First-principles data

According to HSE06, an interstitial chromium atom adjacent to zinc on a lattice site (Cr_i–Zn_Si) in diamond cubic silicon (charge +1, spin 3/2, about C3v symmetry, nucleus: Si with 4 Si at 2.35 to 2.37 Å, 6.03 Å from the atom with the most spin, mean of 6 alike) (remark: may be spin-contaminated; the isotropic part lacks core polarization) has an isotropic ²⁹Si hyperfine coupling a of 2.61 MHz and an axial ²⁹Si hyperfine coupling b (A∥ = a + 2b) of 0.90 MHz.
At the DD-PBE0 on HSE06 geometries level, yttrium replacing hafnium adjacent to a silicon-on-hafnium antisite (Y_Hf–Si_Hf) in HfSiO4 (hafnium silicate) (space group I4_1/amd, tetragonal) (charge 0, spin 1/2, about Cs symmetry, nucleus: Si with 4 O at 1.59 to 1.65 Å, 3.1 Å from the atom with the most spin) (remark: a lower, rearranged state exists; the isotropic part lacks core polarization) shows an isotropic ²⁹Si hyperfine coupling a of 1.19 MHz and an axial ²⁹Si hyperfine coupling b (A∥ = a + 2b) of -0.38 MHz.
According to r2SCAN on HSE06 geometries, phosphorus replacing silicon adjacent to hafnium replacing silicon (P_Si–Hf_Si) in quartz (silica) (space group P3_221, trigonal) (charge 0, spin 1/2, about C1 symmetry, nucleus: Si with 4 O at 1.60 to 1.63 Å, 3.14 Å from the atom with the most spin) (remark: this charge is never the stable one; the isotropic part lacks core polarization) has an isotropic ²⁹Si hyperfine coupling a of -6.95 MHz and an axial ²⁹Si hyperfine coupling b (A∥ = a + 2b) of -1.90 MHz.
At the r2SCAN on HSE06 geometries level, phosphorus replacing silicon adjacent to magnesium replacing silicon (P_Si–Mg_Si) in β-silicon nitride (charge 0, spin 1/2, about C1 symmetry, nucleus: Si with 4 N at 1.72 to 1.74 Å, 1.74 Å from the atom with the most spin, mean of 2 alike) (remark: the isotropic part lacks core polarization) shows an isotropic ²⁹Si hyperfine coupling a of 27.7 MHz and an axial ²⁹Si hyperfine coupling b (A∥ = a + 2b) of 0.29 MHz.
According to DD-PBE0 on HSE06 geometries, phosphorus replacing silicon adjacent to fluorine replacing oxygen (P_Si–F_O) in sinoite (disilicon dinitride oxide) (charge -1, spin 1/2, about C1 symmetry, nucleus: Si with 1 O at 1.64 Å and 3 N at 1.66 to 1.76 Å, 3.42 Å from the atom with the most spin, mean of 2 alike) (remark: this charge is never the stable one; the isotropic part lacks core polarization) has an isotropic ²⁹Si hyperfine coupling a of -29.1 MHz and an axial ²⁹Si hyperfine coupling b (A∥ = a + 2b) of -2.82 MHz.
At the r2SCAN on HSE06 geometries level, Be on C's site in 4H-SiC (space group P63mc) (4H polytype, charge -1, spin 1/2, on the quasi-cubic site of C, about Cs symmetry, nucleus: Si with 4 C at 1.86 to 1.90 Å, 4.81 Å from the atom with the most spin, mean of 2 alike) (remark: the isotropic part lacks core polarization) shows an isotropic ²⁹Si hyperfine coupling a of -7.92 MHz and an axial ²⁹Si hyperfine coupling b (A∥ = a + 2b) of -1.04 MHz.
At the PBEsol on HSE06 geometries level, a vacancy on the silicon sublattice adjacent to tin replacing germanium (V_Si–Sn_Ge) in zinc-blende SiGe (an ordered alloy, charge 0, spin 1, about C3v symmetry, nucleus: Si with 4 Ge at 2.40 Å, 5.99 Å from the atom with the most spin, mean of 6 alike) (remark: the ground state is unsure; probably depends on the cell's size; the isotropic part lacks core polarization) shows an isotropic ²⁹Si hyperfine coupling a of -1.17 MHz and an axial ²⁹Si hyperfine coupling b (A∥ = a + 2b) of -0.88 MHz.